Calculated properties

With LC-ωPBE-D3(BJ)/SMD//B3LYP-D4, we obtain for the aqueous cleavage of the Si-O bond of C6H18O3Si3 (SMILES C[Si]1(C)O[Si](C)(C)[O:2][Si:1](C)(C)O1, between its mapped atoms) by acid hydrolysis with H3O⁺ (microsolvated by 3 extra waters, 1 mol/L etchant, associative route) (remark: this method missed its lab check; probably too high, as the hydronium must stay beside the bond) a Gibbs energy of activation at 25 °C taken as the largest increase from the reactants or any preceding minimum of 93.2 kJ mol⁻¹ and a log10 of the Eyring rate constant per bond (s⁻¹) at 25 °C and 1 M etchant of -3.5.
With ωB97M-V/SMD//B3LYP-D4, we obtain for the hydrolysis of the Si–C bond in SiF3-CH2CH2SiH3 (a cluster model of SiC or SiCO) by water in aqueous solution (pure water, 3 explicit water molecules added, via the associative pathway) (remark: this method missed its lab check) a Gibbs energy of activation at 25 °C taken as the largest increase from the reactants or any preceding minimum of 148.3 kJ mol⁻¹ and a per-bond log10 TST rate (rate in s⁻¹) in water alone at T = 25 °C of -13.2.
With ωB97M-V/C-PCM//B3LYP-D4, we obtain for the reaction SiHF2-SiH3 + HF2⁻ (Si-Si cleavage, aqueous, Si cluster model) (microsolvated by 3 extra waters, 1 mol/L etchant, associative route, not the most favorable path found) (remark: this method missed its lab check) a Gibbs energy of activation at 25 °C taken as the largest increase from the reactants or any preceding minimum of 66.9 kJ mol⁻¹.
With PBE0-D3(BJ)/SMD//B3LYP-D4, we obtain for the aqueous cleavage of the Si-O bond of SiH2(OSiH3)-OSiH3 (a cluster model of hydrogen silsesquioxane) by water (helped by H3PO4) (3 additional explicit H₂O, etchant at 1 mol L⁻¹, alternative pathway (direct, no adduct) rather than the lowest found) (remark: this method missed its lab check) a Gibbs energy of activation at 25 °C taken as the largest increase from the reactants or any preceding minimum of 75.8 kJ mol⁻¹.
With r2SCAN-D4/SMD//B3LYP-D4, we obtain for the aqueous cleavage of the Si-O bond of Si(OSi(OH)3)F2-OSi(OH)3 (a cluster model of SiO2) by F⁻ (microsolvated by 3 extra waters, 1 mol/L etchant, associative route) (remark: this method missed its lab check) a Gibbs energy of activation at 25 °C taken as the largest increase from the reactants or any preceding minimum of 43.5 kJ mol⁻¹ and a log10 of the Eyring rate constant per bond (s⁻¹) at 25 °C and 1 M etchant of 5.2.
With DLPNO-CCSD(T)/CBS//B3LYP-D4 plus ωB97M-V/SMD solvation, we obtain for Si–Si hydrolysis of Si(SiH3)(OH)2-SiH3 (silicon cluster model, aqueous, HF-assisted) (3 additional explicit water molecules, 1 M etchant, direct pathway without adduct formation) (remark: this method missed its lab check) a Gibbs energy of activation at 25 °C taken as the largest increase from the reactants or any preceding minimum of 112.9 kJ mol⁻¹ and a log10 of the Eyring rate constant per bond (s⁻¹) at 25 °C and 1 M etchant of -7.0.
Calculations on H3PO4-mediated Si–N bond cleavage in the SiH(OH)2-NHSiH3 cluster model of SiN_x in water (microsolvated by 3 extra waters, 1 mol/L etchant, associative route, not the most favorable path found) with LC-ωPBE-D3(BJ)/SMD//B3LYP-D4 (remark: this method missed its lab check; ωB97M-V's Si-N barriers are far below those from measured etch rates) yield a Gibbs energy of activation at 25 °C taken as the largest increase from the reactants or any preceding minimum of 47.8 kJ mol⁻¹.
With PBE0-D3(BJ)/SMD//B3LYP-D4, we obtain for the aqueous cleavage of the Si-Si bond of Si(SiH3)(CH3)(OH)-SiH3 (a cluster model of silicon with carbon) by HF2⁻ (3 further explicit waters, etchant at 1 mol/L, associative path) (remark: this method missed its lab check) a Gibbs energy of activation at 25 °C taken as the largest increase from the reactants or any preceding minimum of 70.9 kJ mol⁻¹ and a log10 of the Eyring rate constant per bond (s⁻¹) at 25 °C and 1 M etchant of 0.4.
With LC-ωPBE-D3(BJ)/SMD//B3LYP-D4, we obtain for splitting of Si(CH3)3–OH (a cluster mimicking low-k organosilica) at the Si–O bond by HF and H3O⁺ acting together in water (with 3 extra waters treated explicitly, 1 mol L⁻¹ preassembled etchant, direct pathway involving no adduct) (remark: this method missed its lab check) a Gibbs energy of activation at 25 °C taken as the largest increase from the reactants or any preceding minimum of 59.6 kJ mol⁻¹ and a log10 of the pseudo-first-order Eyring rate constant per bond in s⁻¹ at 25 °C and 1 mol/L preassociated etchant of 2.4.
With ωB97M-V/C-PCM//B3LYP-D4, we obtain for the aqueous cleavage of the B-O bond of B(OH)2-OSi(OH)3 (a cluster model of borosilicate glass) by HF with acetic acid (3 extra explicit H2O, [preassociated etchant] = 1 M, associative mechanism) (remark: this method missed its lab check) a Gibbs energy of activation at 25 °C taken as the largest increase from the reactants or any preceding minimum of 45.4 kJ mol⁻¹ and a log10 of the pseudo-first-order Eyring rate constant per bond in s⁻¹ at 25 °C and 1 mol/L preassociated etchant of 4.8.
Calculations on Si–H bond oxidation by peracetic acid (PAA) in water for the SiH(GeH3)F-H cluster model of SiGe (1 M etchant, +3 explicit H2O, multi-step oxidation) with LC-ωPBE-D3(BJ)/SMD//B3LYP-D4 (remark: this method missed its lab check) yield a Gibbs energy of activation at 25 °C taken as the largest increase from the reactants or any preceding minimum of 104.6 kJ mol⁻¹ and a log10 of the Eyring rate constant per bond (s⁻¹) at 25 °C and 1 M etchant of -5.5.
With LC-ωPBE-D3(BJ)/SMD//B3LYP-D4, we obtain for the aqueous cleavage of the B-O bond of B(OH)2-OSi(OH)3 (a cluster model of borosilicate glass) by H2O2 (keeping its O-O bond) (microsolvated by 3 extra waters, 1 mol/L etchant, associative route) (remark: this method missed its lab check) a Gibbs energy of activation at 25 °C taken as the largest increase from the reactants or any preceding minimum of 62.4 kJ mol⁻¹ and a log10 of the Eyring rate constant per bond (s⁻¹) at 25 °C and 1 M etchant of 1.9.
Calculations on Si–H bond cleavage in the silicon cluster model Si(SiH3)(OH)2-H by OH⁻ in aqueous solution (microsolvated by 3 extra waters, 1 mol/L etchant, associative route, not the most favorable path found) with DLPNO-CCSD(T)/CBS//B3LYP-D4 plus ωB97M-V/SMD solvation (remark: this method missed its lab check) yield a Gibbs energy of activation at 25 °C taken as the largest increase from the reactants or any preceding minimum of 48.2 kJ mol⁻¹.
With PBE0-D3(BJ)/SMD//B3LYP-D4, we obtain for aqueous Ge-Sn scission with HF as the etching species (GeF3-SnH3 cluster for GeSn) (3 additional explicit water molecules, 1 M etchant, associative mechanism, second alternative to the lowest pathway found) (remark: this method missed its lab check) a Gibbs energy of activation at 25 °C taken as the largest increase from the reactants or any preceding minimum of 188.0 kJ mol⁻¹.
With LC-ωPBE-D3(BJ)/SMD//B3LYP-D4, we obtain for HF attack on cluster-modeled low-k organosilicate (SiF3-CH3) in water with Si-C bond rupture (microsolvated by 6 extra waters, 1 mol/L etchant, associative route) (remark: this method missed its lab check) a Gibbs energy of activation at 25 °C taken as the largest increase from the reactants or any preceding minimum of 150.1 kJ mol⁻¹ and a log10 of the Eyring rate constant per bond (s⁻¹) at 25 °C and 1 M etchant of -13.5.
With ωB97M-V/C-PCM//B3LYP-D4, we obtain for the aqueous cleavage of the Ti-N bond of Ti(NH2)3-NHTi(NH2)3 (a cluster model of a nitrogen-rich nitride of Ti) by HO2⁻ (keeping its O-O bond) (3 further explicit waters, etchant at 1 mol/L, direct path with no adduct) (remark: this method missed its lab check; the metal has fewer neighbors than in many solids, so may react far more easily than its film; the metal may hold too few waters; ωB97M-V's barriers on metals are below measured ones; forms with a further bridge, which can be much lower, were left out) a Gibbs energy of activation at 25 °C taken as the largest increase from the reactants or any preceding minimum of 13.0 kJ mol⁻¹ and a log10 of the Eyring rate constant per bond (s⁻¹) at 25 °C and 1 M etchant of 10.5.